First-principles data

formula	space group	case	theory	remark	result
clean Cu(111)	-	tetrakis(dimethylamido)hafnium adsorbed on a full inhibitor layer of hexafluoroacetylacetone (enol) (bound by Hhfac → C5HO2F6* + ½ H2; 2.7 per nm²), less one molecule per cell,, 1.48 nm² cell	r²SCAN+rVV10	not checked against measurements; the inhibitors move aside, over an unknown barrier	adsorption energy of the intact molecule, negative when bound -1.17 eV
second intermediate in the aqueous cleavage of the Si-C bond of SiF3-CH3 (a cluster model of a low-k organosilicate) by OH⁻	-	4 further explicit waters, etchant at 1 mol/L, associative path; at this point: adduct	B3LYP-D4/C-PCM	-	Si-C bond distance (bond to the leaving group) 1.904 Å
InGaZnO4 (R3m) with Sb on 6.25% of the In sites (7.7×10²⁰ cm⁻³)	-	crystal with Ga and Zn in separate layers, periodic array of neutral dopants, at the undoped r2SCAN lattice, site symmetry 3m	DFT (r2SCAN)	not checked against measurements	mean bond distance between the antimony atom and its first neighbours 2.251 Å; shortest nearest-neighbour bond length at the antimony atom 2.203 Å; d_max(Sb–NN) 2.299 Å; magnitude of the Sb off-centring from the lattice site 0.14 Å; mean bond distance between the atom to be replaced and its first neighbours in the perfect host crystal 2.188 Å
SiO2(101) (α-cristobalite, single SiOH: 4.9 nm⁻²)	-	C atom (in C2H4O; bonded to 3 H and C) of reacted MeCHO (turned into C2H5O2 (with OH from the slab, on Si)), coverage 0.61 per nm²	PBEsol ΔSCF on r²SCAN+rVV10 geometries	its lab check passed, but had no case like this; other products may be lower	C 1s XPS peak position on a binding-energy scale zeroed at the adsorbate-free surface's vacuum level and calibrated with one measured line 290.57 eV
clean Ru(0001)	-	reaction Hhfac → C5HF6O2* + H* (by C-H scission; Hhfac = hexafluoroacetylacetone (enol)), 1.01 nm² cell	rev-vdW-DF2//r²SCAN+rVV10	not checked against measurements	energy of the adsorbed products relative to the separated reactants -2.16 eV
gas-phase reaction GaH3(thf) → GaH3 + THF	-	thf: tetrahydrofuran	r²SCAN-D4//PBE0-D3(BJ)	this method missed its lab check	BDE_298 72.7 kJ/mol
hexagonal lanthanum oxide	-	C_O, charge -1, spin 1/2, on the O site with 6 La at a mean 2.73 Å, about D3d symmetry, nucleus: O with 4 La at 2.35 to 2.39 Å, 3.2 Å from the atom with the most spin, mean of 6 alike	hybrid DFT (HSE06)	-	oxygen-17 hyperfine interaction tensor eigenvalue closest to zero 0.09 MHz; oxygen-17 hyperfine interaction tensor eigenvalue with the middle absolute value 0.30 MHz; largest-magnitude principal value of the ¹⁷O hyperfine tensor -2.70 MHz; core-polarization contribution to the ¹⁷O isotropic hyperfine coupling constant 0.43 MHz
CH3CH2CH2CH3/TiSi(210) adsorption system (Si-terminated surface, crystal axes chosen so that b < c < a)	-	-	rev-vdW-DF2	this method missed its lab check on binding energies	harmonic ΔG_ads at 200 °C, 10 Pa 0.67 eV; harmonic ΔG_ads at 300 °C, 10 Pa 0.90 eV; harmonic ΔG_ads at 400 °C, 10 Pa 1.13 eV
the gas-phase reaction BH2OH → BHO + H2	-	-	optB88-vdW//PBE0-D3(BJ)	not checked against measurements	molar reaction enthalpy at 298 K 27.8 kJ/mol
Si–N bond cleavage in the silicon nitride cluster model SiF3-NHSiH3 by HF with HCl in aqueous solution	-	3 further explicit waters, etchant at 1 mol/L, its parts already together, associative path	r²SCAN-D4/SMD//B3LYP-D4	this method missed its lab check; in ωB97M-V/SMD it lies below a neighboring minimum, so is no barrier from that side	relative free energy of the second transition structure (H transfer) at 25 °C, with the sum of the isolated reactants set to zero 6.8 kJ/mol
hydrogen-terminated silicon (100)-(2×1) with one hydrogen atom at each end of every dimer	-	band of the Si-H stretch of SiH bonded to three Si (one mode per cell) at the reacting site after the step Si-H* + SiMe3Cl → Si-SiMe3* + HCl, 1.2 nm² cell	r²SCAN+rVV10	not checked against measurements; this method's intensities are noisy on Si and Ge, and weak ones by twofold or more; the product may have lower forms	IR band intensity per simulation cell (electric field along the surface normal) 13 km/mol
hydroxylated wurtzite ZnO(0001) (5.6 bridging OH/nm²)	-	C atom (in C2H5O3Zn; bonded to 2 H, O and C) of the adsorbed product of the step O-ZnEt* + O3 → O-Zn(CH2CH2-OOOH)* (earlier: ZnEt2 binds at O-H and loses Et as C2H6), coverage 0.92 per nm²	PBEsol ΔSCF on r²SCAN+rVV10 geometries	its lab check passed, but had no case like this; the slab has an unscreened polarization field; the slab's own field lowers the top's lines by roughly 0.2 eV against the substrate's; the product may have lower forms	C 1s XPS peak position on a binding-energy scale zeroed at the adsorbate-free surface's vacuum level and calibrated with one measured line 289.74 eV
boron at the coincidence-lattice interface of iridium (111) with the titanium-terminated (111) face of TiN	-	one solute atom per 1.02 nm², matched at 16:13 surface cells, rotated by 13.9°, TiN strained by 0.8% and 0.8%	DFT (r2SCAN)	this method missed its lab check; an idealized interface, with no sites tried inside the TiN; the conductor would break within itself first	Rice-Wang change in work of separation per solute atom, solute on the Ir fracture surface (negative if embrittling) -0.55 eV; Δ(2γ_int), solute on the Ir fracture surface -0.09 J m⁻²
amorphous InGaZnO4	-	O atom (neighbours Zn at 1.99 Å (which has 5 O), In at 2.03 Å (5 O), In at 2.05 Å (5 O); 1.57 Å from the defect) at an O vacancy (charge +1; the missing O was bonded to 3 In and 1 Ga; nearest metals In at 2.0 Å, In at 2.1 Å, In at 2.4 Å, Ga at 2.4 Å and Ga at 2.9 Å)	DFT (r2SCAN)	a learned potential made the glass; this form is never the stable one in HSE06	s-like net spin within the atom's PAW radius 0.007 electrons; on-site p spin magnetisation within the PAW radius 0.058 electrons
BaCu4As2	R-3m	r2SCAN structure	r²SCAN with spin–orbit coupling + Boltzmann transport with a constant mean free path	the same calculation in r2SCAN missed its lab check	Hall carrier concentration nH at 295 K (from the magnitude of the mean RH) 1.24 ×10²² cm⁻³; Hall-effect mobility at 295 K per nm of carrier mean free path 1.52 cm2/V·s
AuAl	P21/m	Au_Al, site of multiplicity 2 and symmetry m, lowest such form found, cell with β = 92°	RPBE + dilute-defect thermodynamics	not checked against measurements	apparent defect formation energy at 300 °C, stoichiometric composition 1.04 eV; apparent activation energy of defect formation at 300 °C for a 0.2 at.% Al excess 1.73 eV; apparent activation energy of defect formation at 300 °C for a 0.2 at.% Au excess -0.07 eV
VSi2 (vanadium disilicide)	P6222	γ-line for a rigid shift of 1/3[2-1-10] on the (01-10) plane, between atomic planes 0.64 Å apart	LDA on r²SCAN geometries	not checked against measurements	unstable stacking energy, atoms relaxed only perpendicular to the fault plane 3097 mJ/m²
bare m-HfO2(001) surface	-	ordered monolayer of the amine C8H19N (R-NH2 → RNH2*, R = octyl), 2.53 molecules per nm², 2 per cell	BEEF-vdW on rev-vdW-DF2 geometries	this kind of calculation missed its lab check; such changes were mostly too negative; includes a rearrangement of the surface	work function shift ΔΦ on coating (vacuum-level step, excluding band bending) -1.78 eV
aqueous-phase Ge–O hydrolysis of Ge(OH)3-OSi(OH)3, a cluster mimicking the oxide on SiGe, with H3O⁺ as the acid	-	3 further explicit waters, etchant at 1 mol/L, associative path	ωB97M-V/SMD//B3LYP-D4	this method missed its lab check; probably too high, as the hydronium must stay beside the bond	gas-phase electronic component of the free-energy barrier at 25 °C -56.8 kJ/mol; continuum solvation correction ΔΔG_solv to the free-energy barrier at 25 °C 36.2 kJ/mol; ΔZPE term of the free-energy barrier ΔG‡ at 25 °C 18.5 kJ/mol; thermal enthalpy contribution to ΔG‡ at 25 °C -7.8 kJ/mol; −TΔS contribution to ΔG‡ at 25 °C 73.4 kJ/mol
amorphous 3:1:2 indium-gallium-zinc oxide	-	In atom (with a share of the trapped electrons; neighbours O at 2.15, 2.15, 2.20 and 2.54 Å; nearest metal Ga at 2.84 Å; 1.81 Å from the defect) at an O vacancy (charge 0; the missing O was bonded to 2 In and 1 Ga; nearest metals Ga at 1.5 Å, In at 1.8 Å, In at 2.5 Å, Ga at 3.4 Å and Zn at 3.5 Å)	r²SCAN ΔSCF	not checked against measurements; a learned potential made the glass	core-electron binding energy shift ΔCEBE of In 3d from the In mean in the defect-free film 0.03 eV
wurtzite AlN with Li on 2.08% of the cation sites and Si on 4.17% of the cation sites	-	stress-free, one quasi-random Al45Si2LiN48 cell, single domain	r²SCAN+rVV10	-	clamped-ion contribution to the piezoelectric constant e33 -0.43 C/m2; e33, ionic part 1.95 C/m2; clamped-ion C33 475 GPa
Ti(OiPr)4 adsorbed on amorphous Al2O3 with 7.2 OH per nm²	-	coverage 0.45 per nm², intact	r²SCAN+rVV10	not checked against measurements; one small patch, and a learned potential made the glass; the surface is metastable, as it has a lower form; a bond of the surface opens	adsorption energy (negative if bound) -2.17 eV
single W adatom on a single pseudomorphic layer of Ag on Mo(110)	-	-	RPBE	not checked against measurements; the clean slab's structure differs between functionals; the added element's arrangement is assumed	lowest hopping diffusion barrier 0.249 eV; exchange diffusion barrier with a surface atom 0.401 eV
gaseous Rh(OMe)	-	name: methoxorhodium	r²SCAN-D4//ωB97X-D3(BJ)	not checked against measurements; a ground state's spin is unsure	adiabatic electron affinity EA_ad 1.11 eV